Crystal; System; Functional; Remark; Result
a parallel bilayer of SnS2 in AbC AbC stacking; sites lettered from the bottom, anions in capitals; HSE06 on r²SCAN+rVV10 geometries; not checked against measurements; calculated band-gap energy 2.40 eV
polar Pca2₁ phase of Hf0.5Zr0.5O2 with 6.25 cat.% Al and compensating vacancies on 1.56% of O sites; (001) film at -1% biaxial strain, one quasi-random Hf15Zr15Al2O63 cell; r2SCAN; not checked against measurements; calculated band-gap energy (counting any defect levels) 4.12 eV
LaYbO3 with the ilmenite structure; stress-free, space group R-3; HSE06 on r²SCAN+rVV10 geometries; "not checked against measurements; the ilmenite-type cell's phonons weren't tested; 4f levels left out"; calculated band-gap energy 5.50 eV
Y/Cl co-substituted anatase TiO2 with 1 Y on the Ti sublattice and 1 Cl on the O sublattice per 16 f.u.; lowest arrangement found, stress-free, space group Pm; DD-PBE0 on r²SCAN+rVV10 geometries; not checked against measurements; calculated band-gap energy 3.65 eV
a bilayer of α-In2Se3 (fourfold side down) in AbBcA BaAcB stacking; sites lettered from the bottom, anions in capitals; HSE06 on r²SCAN+rVV10 geometries; "not checked against measurements; a layer's own planes slip at some shifts, so it may keep its form only by symmetry"; calculated band-gap energy 0.20 eV
TiO2 (anatase, 16 f.u.) with Ti partially replaced by 1 Al and 1 P; lowest arrangement found, stress-free, space group P1; HSE06 on r²SCAN+rVV10 geometries; not checked against measurements; calculated band-gap energy 3.64 eV
polar Pca2₁ phase of ZrO2 with 3.12 cat.% Ba and compensating vacancies on 1.56% of O sites; (001) film at -3% biaxial strain, one quasi-random Zr31BaO63 cell, uniform polarization reversal with oxygen crossing the cation planes, through Pbcm; HSE06 on r²SCAN+rVV10 geometries; -; calculated band-gap energy (at the transition state) 4.99 eV
Dy-doped, O-deficient tetragonal HfO2 (P42/nmc) with Dy on 12.5% of cation sites and compensating vacancies on 3.12% of O sites; stress-free, one quasi-random Hf28Dy4O62 cell; PBEsol; "not checked against measurements; the tetragonal cell is distorted, and is tetragonal only on average; 4f levels left out"; calculated band-gap energy (counting any defect levels) 4.32 eV